First-principles data

PBE run on AcOI [P4/nmm] finished: formation energy per atom = -2.78 eV per atom
r2SCAN run on RbPb3 intermetallic [P6_3/mmc] finished: atomic volume = 38.5 Å³ per atom
r2SCAN run on RhAuBi4 intermetallic [Cm] finished: formation energy per atom = -0.06 eV per atom
r2SCAN run on PaTaO5 (protactinium tantalum oxide) [Pma2] finished: static dielectric constant κ = 22.7